[DFT-HSE06] Si-I, Cu_Si, charge 0, spin 1/2, about Cs symmetry, nucleus: Cu with 4 Si at 2.28 to 2.37 Å, part of the defect, 2.37 Å from the atom with the most spin (remark: transition-metal guests' couplings missed their lab check; not the lowest state that a search found; not HSE06's ground state; may be spin-contaminated; sensitive to the k-mesh; much of the isotropic part may be the PAW potential's error; rough, as it's sensitive to the k-mesh; the orbital term is left out, and may be large): smallest-magnitude principal value of the ⁶³Cu hyperfine tensor = -8.74 MHz, ⁶³Cu principal hyperfine coupling constant (intermediate in magnitude) = 36.7 MHz, principal value of A(⁶³Cu) with the largest magnitude = -262 MHz, core spin-polarization contribution to A_iso(⁶³Cu) = -12.5 MHz
[DFT-HSE06] Si2N2O [Cmc21], Cu on Si's site, charge +1, spin 2, about C1 symmetry, nucleus: Cu with 1 O at 1.78 Å and 3 N at 1.85 to 1.97 Å, part of the defect and with the most spin (remark: transition-metal guests' couplings missed their lab check; much of the isotropic part may be the PAW potential's error; the orbital term is left out, and may be large): smallest-magnitude principal value of the ⁶³Cu hyperfine tensor = -48.1 MHz, ⁶³Cu principal hyperfine coupling constant (intermediate in magnitude) = -124 MHz, principal value of A(⁶³Cu) with the largest magnitude = -218 MHz, core spin-polarization contribution to A_iso(⁶³Cu) = -64.4 MHz
[DFT-HSE06] monoclinic ZrO2, Cu_Zr, charge +2, spin 3/2, about C1 symmetry, nucleus: Cu with 4 O at 1.80 to 1.84 Å, part of the defect, 1.84 Å from the atom with the most spin (remark: transition-metal guests' couplings missed their lab check; a lower, rearranged state exists; the ground state is unsure): smallest-magnitude principal value of the ⁶³Cu hyperfine tensor = -21.0 MHz, ⁶³Cu principal hyperfine coupling constant (intermediate in magnitude) = -34.5 MHz, principal value of A(⁶³Cu) with the largest magnitude = -43.0 MHz, core spin-polarization contribution to A_iso(⁶³Cu) = -1.24 MHz
[DFT-HSE06] anatase TiO2 [I4_1/amd, #141], Cu_Ti, charge 0, spin 3/2, about C2v symmetry, nucleus: Cu with 6 O at 1.96 to 2.02 Å, part of the defect and with the most spin (remark: transition-metal guests' couplings missed their lab check; a lower, rearranged state exists; much of the isotropic part may be the PAW potential's error; the orbital term is left out, and may be large): smallest-magnitude principal value of the ⁶³Cu hyperfine tensor = -193 MHz, ⁶³Cu principal hyperfine coupling constant (intermediate in magnitude) = -197 MHz, principal value of A(⁶³Cu) with the largest magnitude = -205 MHz, core spin-polarization contribution to A_iso(⁶³Cu) = -112 MHz
[DFT-HSE06] zincblende SiGe, Cu_Si, an ordered alloy, charge -2, spin 1/2, about Cs symmetry, nucleus: Cu with 4 Ge at 2.32 to 2.36 Å, part of the defect, 2.36 Å from the atom with the most spin (remark: transition-metal guests' couplings missed their lab check; much of the isotropic part may be the PAW potential's error; the orbital term is left out, and may be large): smallest-magnitude principal value of the ⁶³Cu hyperfine tensor = 68.0 MHz, ⁶³Cu principal hyperfine coupling constant (intermediate in magnitude) = -69.7 MHz, principal value of A(⁶³Cu) with the largest magnitude = -144 MHz, core spin-polarization contribution to A_iso(⁶³Cu) = -28.1 MHz